DFT results

Task: estimate the ωB97M-V/SMD//B3LYP-D4 result for the rupture of the silicon-silicon bond in SiH(OSiH3)2-SiH3 (a molecular model of native oxide on Si) on attack by the NH2O⁻ ion in water (3 further explicit waters, etchant at 1 mol/L, associative path) (remark: this method missed its lab check).
Answer: electronic energy of the product complex relative to the separated reactants -195.2 kJ/mol

Q: What does ωB97M-V/SMD//B3LYP-D4 give for the Si-H bond of Si(SiH3)2(OH)-H, a model cluster for silicon, oxidized by aqueous H2O2 in the presence of HCl (3 further explicit waters, etchant at 1 mol/L, its parts already together, multistep oxidation) (remark: this method missed its lab check)?
A: The electronic energy of the product complex relative to the separated reactants is -491.6 kJ/mol.